DFT results

Formula; Symmetry; Case; Method; Remark; ⁶⁷Zn principal hyperfine coupling constant (smallest in magnitude) [MHz]; Intermediate-magnitude principal value of the ⁶⁷Zn hyperfine tensor [MHz]; ⁶⁷Zn principal hyperfine coupling constant (largest in magnitude) [MHz]
OZn; -; O-site N next to O-site F, charge +1, spin 1/2, about Cs symmetry, nucleus: Zn with 1 N at 1.94 Å and 3 O at 1.98 to 1.99 Å, 1.94 Å from the atom with the most spin; HSE06; the isotropic part lacks core polarization; -21.7; -22.1; -28.9
InGaZnO4; P2/m; N on O's site next to Si on Ga's site, Ga and Zn ordered in rows, charge +1, spin 1/2, on the O site with 2 Ga and 2 Zn at a mean 2.03 Å, about C1 symmetry, nucleus: Zn with 4 O at 1.94 to 1.98 Å, 2.59 Å from the atom with the most spin; HSE06; the isotropic part lacks core polarization; -11.0; -15.4; -15.9